Simulation summary

formula	space group	system	method	remark	result	experiment
Ge3SnSi2N8	Pm	-	HSE06@PBE	-	calculated band gap 3.40 eV	-
HfPtS4	P2/m, No. 10	two-dimensional (2D) nanosheet, 2-layer stack	HSE06@PBE	doubtful: the cells may differ in a second way, such as a distortion that only some of them made, so their differences needn't come from the stated change	ionization potential 6.65 eV	-
AlBN2	R3m, No. 160	(11-20) surface plane, 4.3 Å slab	rev-vdW-DF2	-	ionization potential 4.96 eV	-
1T-tin(IV) selenide	P-3m1, No. 164	two-dimensional (2D) nanosheet, 5-layer stack	HSE06	-	calculated band gap 1.13 eV	bulk SnSe2 (P-3m1): band gap = 1.0 eV